| crystal | case | functional | remark | result |
|---|---|---|---|---|
| non-crystalline InGaZnO4 formed by cooling at 270 kelvin per picosecond | O atom (bonded to 2 In and 1 Ga; 2.72 Å from the defect) at an O vacancy with one H 4.6 Å away (charge +1; as H on metal; the missing O was bonded to 1 In and 3 Zn; the metals nearest to the vacant site are Zn at 1.9 Å, Zn at 2.3 Å, In at 2.6 Å, Zn at 2.9 Å and Ga at 3.2 Å) | DFT-r2SCAN | such values missed their lab check; a learned potential made the glass; includes a lasting rearrangement of the glass | quadrupole coupling C_Q of ¹⁷O 5.39 MHz; field-gradient asymmetry η 0.18 |
| amorphous Ga-Zn oxide (Ga:Zn = 2:1) | O atom (neighbours Ga at 1.87 Å (which has 4 O), Ga at 1.89 Å (4 O), Ga at 2.04 Å (5 O); 3.32 Å from the defect) at an O vacancy with one H 2.5 Å away (charge -1; as H on metal; the missing O was bonded to 2 Ga and 2 Zn; the metals nearest to the vacant site are Zn at 1.6 Å, Ga at 2.1 Å, Ga at 2.2 Å, Zn at 2.4 Å and Ga at 3.6 Å) | HSE06 on r2SCAN geometries | such values missed their lab check; a learned potential made the glass; metals trap two of the electrons | quadrupole coupling C_Q of ¹⁷O 5.73 MHz; field-gradient asymmetry η 0.12 |
| amorphous mixed oxide of indium, gallium and zinc in the atomic proportions 4:1:1 | O atom (bonded to 4 In; to 3 In without the defect; 3.92 Å from the defect) at an O vacancy holding one H (charge +1; as H on metal; the missing O was bonded to 3 In; nearest metals In at 2.1 Å, In at 2.2 Å, In at 2.9 Å, In at 3.7 Å and In at 3.7 Å) | LAK on r2SCAN geometries | such values missed their lab check; a learned potential made the glass | quadrupole coupling C_Q of ¹⁷O -1.54 MHz |
| a-GaZnO (Ga:Zn = 1:2) | O atom (bonded to 4 Zn; 3.18 Å from the defect) at interstitial H (charge -1; as a hydroxyl; nearest metals Ga at 2.4 Å, Zn at 2.4 Å, Zn at 2.5 Å, Zn at 2.6 Å and Zn at 2.7 Å) | HSE06 on r2SCAN geometries | such values missed their lab check; a learned potential made the glass; metals trap two of the electrons, and in HSE06 such forms are almost never as stable as charge +1 | quadrupole coupling C_Q of ¹⁷O 2.92 MHz |
| a-InZnO (In:Zn = 2:1) | O atom (bonded to 4 In; 3.03 Å from the defect) at interstitial H (charge -1; as a hydroxyl; nearest metals Zn at 2.5 Å, In at 2.5 Å, Zn at 2.5 Å, In at 2.9 Å and Zn at 3.1 Å) | LAK on r2SCAN geometries | such values missed their lab check; a learned potential made the glass; it may ionize in a larger cell; metals trap two of the electrons, and in HSE06 such forms are almost never as stable as charge +1 | quadrupole coupling C_Q of ¹⁷O 1.19 MHz |
| amorphous mixed oxide of indium, gallium and zinc in the atomic proportions 2:3:1 | O atom (bonded to 1 In and 2 Ga at 1.83 to 2.16 Å), defect-free, melt-quenched sample 3 | HSE06 on r2SCAN geometries | such values missed their lab check; a learned potential made the glass | quadrupole coupling C_Q of ¹⁷O 4.97 MHz |
| amorphous Ga-Zn oxide (Ga:Zn = 5:1) | O atom (bonded to 3 Ga; 3.56 Å from the defect) at an O vacancy holding one H (charge +1; as H on metal; the missing O was bonded to 3 Ga; nearest metals Ga at 1.9 Å, Ga at 2.0 Å, Ga at 2.3 Å, Ga at 3.4 Å and Ga at 3.4 Å) | DFT-r2SCAN | such values missed their lab check; a learned potential made the glass | quadrupole coupling C_Q of ¹⁷O 3.16 MHz; field-gradient asymmetry η 0.50 |
| amorphous mixed oxide of indium, gallium and zinc in the atomic proportions 1:4:1 | O atom (bonded to 1 In and 2 Ga; 3.00 Å from the defect) at an O vacancy (charge 0; the missing O was bonded to 3 Ga; nearest metals Ga at 1.5 Å, Ga at 1.7 Å, Ga at 2.5 Å, Ga at 3.3 Å and Ga at 3.5 Å) | DFT-r2SCAN | such values missed their lab check; a learned potential made the glass | quadrupole coupling C_Q of ¹⁷O 5.29 MHz; field-gradient asymmetry η 0.12 |
| a-InGaO (In:Ga = 2:1) | O atom (bonded to 2 In and 1 Ga at 1.84 to 2.13 Å), defect-free, melt-quenched sample 8 | HSE06 on r2SCAN geometries | such values missed their lab check; a learned potential made the glass | quadrupole coupling C_Q of ¹⁷O 6.39 MHz |
| amorphous In-Zn oxide (In:Zn = 1:3) | O atom (bonded to 1 In and 4 Zn; 2.13 Å from the defect) at interstitial H (charge +1; as a hydroxyl; nearest metals Zn at 2.4 Å, In at 2.5 Å, Zn at 2.5 Å, In at 2.6 Å and Zn at 3.0 Å) | LAK on r2SCAN geometries | such values missed their lab check; a learned potential made the glass | quadrupole coupling C_Q of ¹⁷O -2.48 MHz |
| amorphous mixed oxide of indium, gallium and zinc in the atomic proportions 3:2:1 | O atom (bonded to 2 In, 1 Ga and 1 Zn; 3.35 Å from the defect) at interstitial H (charge +1; as a hydroxyl; nearest metals In at 2.6 Å, In at 2.6 Å, Ga at 2.6 Å, Ga at 2.7 Å and In at 3.0 Å) | HSE06 on r2SCAN geometries | such values missed their lab check; a learned potential made the glass | quadrupole coupling C_Q of ¹⁷O 3.41 MHz |
| a-InGaO (In:Ga = 1:5) | O atom (neighbours Ga at 1.81 Å (which has 4 O), Ga at 2.01 Å (6 O), In at 2.22 Å (3 O); 3.68 Å from the defect) at an O vacancy holding one H (charge -1; as H on metal; the missing O was bonded to 1 In and 2 Ga; nearest metals Ga at 1.6 Å, Ga at 2.0 Å, In at 2.2 Å, Ga at 3.3 Å and Ga at 3.3 Å) | DFT-r2SCAN | such values missed their lab check; a learned potential made the glass; metals trap two of the electrons, and in HSE06 such forms are almost never as stable as charge +1; the sign means little, as η is near 1 | quadrupole coupling C_Q of ¹⁷O -4.99 MHz; field-gradient asymmetry η 0.92 |
| In2O3 (amorphous) | O atom (bonded to 4 In; 3.00 Å from the defect) at an O vacancy holding one H (charge +1; as H on metal; the missing O was bonded to 4 In; nearest metals In at 2.0 Å, In at 2.4 Å, In at 2.5 Å, In at 2.6 Å and In at 3.4 Å) | LAK on r2SCAN geometries | such values missed their lab check; a learned potential made the glass | quadrupole coupling C_Q of ¹⁷O -0.89 MHz |
| amorphous In-Ga-Zn oxide (In:Ga:Zn = 3:1:1) | O atom (bonded to 3 In; to 4 In without the defect; 3.27 Å from the defect) at an O vacancy (charge 0; the missing O was bonded to 2 In, 1 Ga and 1 Zn; nearest metals Ga at 1.4 Å, In at 2.0 Å, In at 2.2 Å, Zn at 2.6 Å and Ga at 3.2 Å) | DFT-r2SCAN | such values missed their lab check; a learned potential made the glass; it may ionize in a larger cell | quadrupole coupling C_Q of ¹⁷O 4.01 MHz; field-gradient asymmetry η 0.29 |
| amorphous In-Zn oxide (In:Zn = 1:2) | O atom (bonded to 2 In and 2 Zn; 2.95 Å from the defect) at an O vacancy (charge +2; the missing O was bonded to 2 In and 2 Zn; nearest metals Zn at 2.2 Å, In at 2.5 Å, Zn at 2.6 Å, In at 2.6 Å and Zn at 3.3 Å) | HSE06 on r2SCAN geometries | such values missed their lab check; a learned potential made the glass | quadrupole coupling C_Q of ¹⁷O -2.72 MHz |
| a-GaZnO (Ga:Zn = 1:5) | O atom (bonded to 4 Zn at 1.94 to 2.02 Å), defect-free, melt-quenched sample 3 | DFT-r2SCAN | such values missed their lab check; a learned potential made the glass | quadrupole coupling C_Q of ¹⁷O -1.30 MHz; field-gradient asymmetry η 0.61 |